First-principles data

The reaction RuCpEt(CO)2 → Ru(C5H5)Et(CO)* + CO (RuCpEt(CO)2 = dicarbonyl(cyclopentadienyl)(ethyl)ruthenium) on amorphous WO3 with 4.1 OH per nm² (a model of tungsten's native oxide) (1.46 nm² cell) was studied in rev-vdW-DF2//r2SCAN+rVV10 (remark: not checked against measurements; may be too low, as electrons probably enter the slab's coarsely sampled conduction band; one patch of a glass that a learned potential made), where its energy of the adsorbed products relative to the separated reactants equals 0.85 eV, its reaction energy from the separated reactants to the separated products equals 0.99 eV and its byproduct desorption energy, E_des equals 0.14 eV.
Within RPBE//rev-vdW-DF2, the Langmuir–Hinshelwood reaction of Ru(acac)2 with atomic oxygen to give Ru(CH3C(O)CHC(CH2)O)(acac)* and OH* on the Ru(10-11) facet (acac: acetylacetonate) (remark: this method puts whole depositions too far uphill) is found to have a ΔEr (each adsorbed species calculated separately) of 0.21 eV.
Within HSE06-D3(BJ)//r2SCAN+rVV10, the reaction C4H10O3P* + H2O → BuPO3H2 + OH* at a full inhibitor layer of butylphosphonic acid (bound by BuPO3H2 + OH* → PC4H10O3* + H2O; 3.4 per nm²) on amorphous TiO2 surface with an OH density of 4.1 nm⁻² (lateral cell area: 1.46 nm²) (remark: r2SCAN+rVV10 missed its lab check on layers' densities and losses; one patch of a glass that a learned potential made) is found to have an energy of the adsorbed products relative to the separated reactants of 1.17 eV, a reaction energy from the separated reactants to the separated products of 1.74 eV and a byproduct desorption energy, E_des of 0.57 eV.
Within optB88-vdW//rev-vdW-DF2, the reaction CCCC* → 2 C2* on Si-terminated MnP-type RhSi(011) (axes b < a < c) (remark: not checked against measurements) is found to have a ΔEr (each adsorbed species calculated separately) of 0.97 eV.
Within r2SCAN+rVV10, the reaction SiH2Cl2(g) → SiHCl2* + H* (dissociative adsorption) at two neighbouring atoms of a step's edge (bare Si and bare Si) on 4H-polytype SiC, (000-1) surface with bilayer steps, remaining dangling bonds terminated by H (2.62 nm² slab cell) (remark: not checked against measurements; a structure isn't fully relaxed; its electronic state is in doubt) is found to have an energy change on going from the separated reactants to the product of -3.08 eV.
The reaction Si-H* + SiH3(NiPr2) → Si-SiH3* + HNiPr2 (ligand exchange on a hydrogen-ended surface) on dimerized Si0.5Ge0.5(100)-2×1 with one H adsorbed at each end of every dimer (1.22 nm² slab cell) was studied in rev-vdW-DF2//r2SCAN+rVV10 (remark: not checked against measurements; one random arrangement of the alloy; the by-product is still bonded), where its product-complex energy relative to the separated reactants (products adsorbed, not yet desorbed) equals 0.00 eV and its E_des (product) equals -0.05 eV.
Within optB88-vdW//rev-vdW-DF2, splitting of Al(CH3)Cl* into co-products AlCl* and CH3* on the (110) face of tungsten (remark: this method puts whole depositions too far uphill; a bond is so stretched that an adsorbate may be little more than its pieces) is found to have a ΔEr (each adsorbed species calculated separately) of -0.21 eV.
the elementary step SiBrCl3* + * → SiBrCl2* + Cl* on TaSi2(10-12) with Si termination was studied in RPBE//rev-vdW-DF2 (remark: not checked against measurements), where its ΔEr (each adsorbed species calculated separately) equals -0.58 eV.
O loss from MoOCl2* to give MoCl2* and O* on the Si-terminated (10-11) facet of hexagonal-phase MoSi2 was studied in optB88-vdW//rev-vdW-DF2 (remark: this method puts whole depositions too far uphill; a bond is so stretched that an adsorbate may be little more than its pieces), where its ΔEr (each adsorbed species calculated separately) equals 0.33 eV.
The reaction Cl* + H* → HCl(g) (recombinative desorption) at neighbouring atoms of two dimers in one row (Si-Cl and Si-H) on otherwise clean Si(001)-2×1, calculated in a cell of four dimers (1.18 nm² slab cell) was studied in r2SCAN+rVV10 (remark: not checked against measurements), where its energy change of reaction, final state = separated products equals 2.80 eV.
The reaction Al-O + HBr → Al-Br + H-O of one molecule with one Al-O bond in non-crystalline Al2O3 (search over bonds of this kind, lowest result) was studied in PBE0-D3(BJ) on r2SCAN+rVV10 geometries (remark: the same calculation in r2SCAN+rVV10 missed its lab check on reaction energies; a learned potential made the glass; the search is unsure in glasses with a metal; the attacked bond doesn't fully break), where its ΔrE relative to the infinitely separated molecule and glass, negative if exoergic equals -0.59 eV.
the reaction star-C4* → CCC* + C* on Rh(211) (star-C4: three bare carbon atoms around a fourth) was studied in RPBE//rev-vdW-DF2 (remark: not checked against measurements), where its ΔEr (each adsorbed species calculated separately) equals -1.18 eV.
Ti(NH2)F(ads) → Ti(NH2)(ads) + F(ads) on TiN(100) with mixed N/Ti termination was studied in rev-vdW-DF2 (remark: this method puts whole depositions too far uphill), where its ΔEr (each adsorbed species calculated separately) equals 1.61 eV.
the reaction HCOOH* + Cl* → HCOO* + HCl* on Co(0001) was studied in optB88-vdW//rev-vdW-DF2 (remark: not checked against measurements), where its ΔEr (each adsorbed species calculated separately) equals 0.91 eV.
the reaction Mo(cyclo[CCHCHCHCH])* → Mo* + cyclo[CCHCHCHCH]* on Si-terminated Mo3Si(110) was studied in rev-vdW-DF2 (remark: this method puts whole depositions too far uphill), where its ΔEr (each adsorbed species calculated separately) equals 1.59 eV.
The reaction [C4H12NSi]* + Ru(chd)(CO)3 → [C4H12NSi]Ru(chd)(CO)2* + CO (Ru(chd)(CO)3 = tricarbonyl(1,3-cyclohexadiene)ruthenium) at a full inhibitor layer of bis(dimethylamino)dimethylsilane (bound by SiMe2(NMe2)2 + H* → SiC4H12N* + C2H7N; 2.1 per nm²) on amorphous SiO2 surface with an OH density of 4.1 nm⁻² (lateral cell area: 1.45 nm²) was studied in ωB97M-V//r2SCAN+rVV10 (remark: not checked against measurements; one patch of a glass that a learned potential made; the separated products may be too high; the slab has a lower form), where its reaction energy from the separated reactants to the separated products equals 0.40 eV.
Within r2SCAN+rVV10//rev-vdW-DF2, RhI2(ads) → RhI(ads) + I(ads) on RhAl(110) with mixed Al/Rh termination (remark: this method puts whole depositions too far uphill) is found to have a ΔEr (each adsorbed species calculated separately) of 0.28 eV.
loss of one Br atom from adsorbed SiHBr3 to the surface, forming SiHBr2* and Br*, on Si-terminated TiSi2 (C54) (111) was studied in r2SCAN+rVV10//rev-vdW-DF2 (remark: not checked against measurements), where its ΔEr (each adsorbed species calculated separately) equals -0.73 eV.
Within RPBE//rev-vdW-DF2, the reaction Si2H6* + F* → SiH3SiH2* + HF* on Si-terminated NbSi2(10-12) (remark: not checked against measurements) is found to have a ΔEr (each adsorbed species calculated separately) of 0.42 eV.
SiHI(ads) → SiI(ads) + H(ads) on NiSi(111) with mixed Ni/Si termination was studied in r2SCAN+rVV10//rev-vdW-DF2 (remark: not checked against measurements), where its ΔEr (each adsorbed species calculated separately) equals -1.06 eV.
Within r2SCAN+rVV10//rev-vdW-DF2, the elementary step CH3CH(CH3)CH3* + * → CH3CH(CH2)CH3* + H* on Al3Ti(110) with Al termination (remark: not checked against measurements) is found to have a ΔEr (each adsorbed species calculated separately) of 0.61 eV.
the reaction Mo(OH)* → Mo* + OH* on Mo(111) was studied in rev-vdW-DF2 (remark: this method puts whole depositions too far uphill), where its ΔEr (each adsorbed species calculated separately) equals 0.33 eV.
Within r2SCAN+rVV10//rev-vdW-DF2, the reaction hfac* → CF3C(O)CC(CF3)O* + H* on Cu(111) (hfac: hexafluoroacetylacetonate) (remark: not checked against measurements) is found to have a ΔEr (each adsorbed species calculated separately) of 0.22 eV.
Within rev-vdW-DF2, N–O bond scission of NO* to N* + O* over the Al/Ni termination of NiAl(110) (remark: not checked against measurements) is found to have a ΔEr (each adsorbed species calculated separately) of -2.55 eV.